aqueous [TiF(OH)(H₂O)₄]⁺ ion, doublet state, octahedral geometry by B3LYP-D4/C-PCM with 12 explicit outer waters → average titanium–fluorine bond length 1.895 Å, average titanium–hydroxide bond distance 1.950 Å, mean Ti–O(aqua) distance 2.165 Å, number of H-bonds donated by the solute to the outer waters 9, number of solute–outer water hydrogen bonds with the solute as acceptor 4